First-principles data

formula & symmetry & system & theory & net magnetization [μ_B/atom] \\
\hline
InMn$_2$AlSn$_2$ & #99 & (100)-layered antiferromagnetic order & DFT-LDA & 0.00 \\
SrFe$_2$HfO$_6$ & #155 & fixed SrAl$_2$HfO$_6$ cell & DFT-LDA & 0.57 \\
NiAg & #166 & - & GGA-PBEsol & 0.11 \\
RuWO5 & I4mm & - & vdW-DF-C09 & 0.01 \\